Crystal & Space group & Case & Theory & Surface formation energy [J/m^2] \\
\hline
YCrB4 & Pbam & (0 4 1)-oriented surface & r2SCAN+rVV10 & 2.9 \\